First-principles data

ordered Hg0.2Cd0.8S0.2Se0.8 [R3m], on the lattice of HgZn4SSe4 by HSE12s -> calculated minimum direct energy gap 1.352 eV
ZnHgTe2 [Pmn21], at 1 GPa by HISS -> calculated minimum direct energy gap 1.318 eV
Ba3AsCl3 [Pm-3m] by HSEsol -> calculated minimum direct energy gap 1.572 eV
La4N2O3 [C2/m] by DD-RSH-CAM -> calculated minimum direct energy gap 3.314 eV
ordered In0.75Ga0.25P0.5Sb0.5 [Pmm2] by HSE06 -> calculated minimum direct energy gap 0.442 eV
BaPdO3 [P6_3mc], +2.4% uniaxial strain along [11-20], other dimensions held by r2SCAN -> calculated minimum direct energy gap 2.093 eV
ordered CsMg0.5Zn0.5As0.75P0.25 [Fmm2] by OFR2 -> calculated minimum direct energy gap 0.781 eV
AgZnSH [R-3m], on the lattice of NaZnSH by HSE06 -> calculated minimum direct energy gap 2.964 eV